DFT results

Compound & Space group & Method & Remark & top zone-centre optical mode [1/cm] \\
\hline
Sn2SSe3 & P-1 & PET-OMat-S+D3(BJ) (machine-learned potential) & without LO-TO splitting & 286 \\
AuBiAs & #198 & PET-MAD-S 1.6 (machine-learned potential) & without LO-TO splitting & 175 \\
CaIrPtSi$_{2}$ & #129 & PET-OMAD-S (machine-learned potential) & without LO-TO splitting & 423 \\
TaW6 & I4/mmm & EAM (force field) & without LO-TO splitting & 194 \\
Ti$_{2}$Co$_{3}$Ge & #194 & PBEsol & without LO-TO splitting & 396 \\
Hg$_{3}$STe$_{2}$ & #44 & Stillinger-Weber (force field) & without LO-TO splitting & 329 \\
Ti$_{2}$PdCu$_{2}$Zn$_{2}$ & #166 & r²SCAN & without LO-TO splitting & 290 \\
HfVO$_{4}$ & #14 & PBEsol & without LO-TO splitting & 750 \\
Lu$_{2}$O$_{2}$Se & #194 & MACE-MPA-0 (machine-learned potential) & without LO-TO splitting & 498 \\
MgCdSeTe & #160 & PET-MAD-S 1.6 (machine-learned potential) & without LO-TO splitting & 260 \\
Hg2SSe & I-42d & Stillinger-Weber (force field) & without LO-TO splitting & 341 \\
Sc$_{4}$BBrCl$_{4}$ & #12 & PBEsol & without LO-TO splitting & 566 \\
Sc$_{6}$Ge$_{2}$PTe$_{3}$ & #12 & PET-OMAD-S (machine-learned potential) & without LO-TO splitting & 297 \\
AgSnCrSe$_{3}$ & #63 & PET-OMat-S (machine-learned potential) & without LO-TO splitting & 254 \\
ScZrP$_{2}$ & #123 & PET-OMAD-S (machine-learned potential) & without LO-TO splitting & 346 \\
Rb$_{2}$TcBr$_{2}$I$_{4}$ & #12 & PBEsol & without LO-TO splitting & 230 \\
Sc4ZrAg5 & P4/mmm & PET-OMat-S (machine-learned potential) & without LO-TO splitting & 197 \\
BaPd$_{2}$Ga & #194 & PBEsol & without LO-TO splitting & 200 \\
Rb$_{2}$Cu$_{2}$ZrS$_{4}$ & #12 & PBEsol & without LO-TO splitting & 323 \\
Ag2SbS3 & Imm2 & PET-MAD-S 1.6 (machine-learned potential) & without LO-TO splitting & 350 \\
InAuNiSn & #12 & MACE-MPA-0 (machine-learned potential) & without LO-TO splitting & 198 \\
CdHg$_{2}$Zn$_{2}$S$_{5}$ & #160 & PET-OMat-S (machine-learned potential) & without LO-TO splitting & 316 \\
Sn$_{3}$S$_{2}$Se$_{4}$ & #12 & LDA & without LO-TO splitting & 298 \\
IrRhNi2 & I-4m2 & SevenNet-0 (machine-learned potential) & without LO-TO splitting & 242 \\